HSE predicts that tetragonal Ti2Rh4Ni2B [I4/mmm, tetragonal] (+2% uniaxial deformation along [110]) has a V/N of 12.5 Å³ per atom.

TM gives trigonal Co3Ru4Cu5 [P3m1, trigonal] a magnetization M of 0.47 μ_B/atom.

r2SCAN+rVV10 predicts that rhombohedral ordered AlAs0.75Sb0.25 [R3m, rhombohedral] (remark: doubtful: it includes the strain energy of another functional's geometry) has a formation enthalpy of -0.48 eV per atom.

r²SCAN predicts that InGaP2 [P3m1] (+1.5% biaxial strain in the (0001) plane, other dimensions held) has a hole effective mass (harmonic mean over directions) of 0.218 m_e, an E_strained − E_unstrained of 5.485 meV atom⁻¹ and a half-trace of the in-plane stress tensor (compression negative) of 2.558 GPa.

LDA predicts that tetragonal Na2O8IBr [I-4m2, tetragonal] (remark: doubtful: it includes the strain energy of another functional's geometry) has a formation enthalpy of -0.53 eV per atom.

mBJ predicts that orthorhombic LaAuO2 [Pnnm, orthorhombic] (remark: doubtful) has a hole effective mass (harmonic mean over directions) of 1.274 m_e.

sX-LDA gives trigonal ordered HfS0.5Te1.5 [P-3m1, trigonal] a calculated bandgap of 0.00 eV.

r2SCAN+SOC predicts that tetragonal Zn2InSb2 [I4/mmm, tetragonal] ((110) in-plane biaxial strain of +1.2%) has a density of states N(E) averaged over approximately E_F ± 0.2 eV of 0.307 states/eV per atom, an E_strained − E_unstrained of 0.365 meV atom⁻¹ and a half-trace of the in-plane stress tensor (compression negative) of 0.270 GPa.

SCAN gives La4PtSe3 [Cmmm] a density of states N(E) averaged over approximately E_F ± 0.2 eV of 0.685 states/eV per atom.

GGA-PBEsol predicts that hexagonal V2GaC [P6_3/mmc, hexagonal] (+2.4% biaxial (10-10) strain at constant perpendicular cell length) has a density of states N(E) averaged over approximately E_F ± 0.2 eV of 0.593 states/eV per atom, an E_strained − E_unstrained of 18.35 meV atom⁻¹ and a half-trace of the in-plane stress tensor (compression negative) of 9.978 GPa.

r²SCAN gives monoclinic Ti2SnS4Te2 [Cm, monoclinic] (remark: doubtful: it includes the strain energy of another functional's geometry) a formation enthalpy of -0.93 eV per atom.

SevenNet-l3i5+D3(BJ) (machine-learned potential) predicts that triclinic C18H14O2S2 [P-1, triclinic] has a formation enthalpy of -0.08 eV per atom.

HSE gives tetragonal TiNb2Cd [P4_2/mmc, tetragonal] a formation enthalpy of 0.15 eV per atom.

r²SCAN predicts that trigonal Pt5SSe4Te5 [P3m1, trigonal] has a calculated bandgap of 0.00 eV.

vdW-DF-C09 predicts that cubic TaCo4Au [F-43m, cubic] (remark: doubtful: it includes the strain energy of another functional's geometry) has a formation enthalpy of -0.14 eV per atom.

GW (G0W0@r2SCAN) gives GaBN2 [P3m1] (+1% biaxial strain in the (0001) plane) a calculated bandgap of 5.00 eV.